DFT results

ωB97X-D3(BJ) run on gaseous SbCl3(PMe3)⁺, doublet, in loosely held pieces, cation of: trichloro(trimethylphosphine)antimony finished: shortest d(Sb–Cl) = 2.333 Å, Sb–P distance = 3.855 Å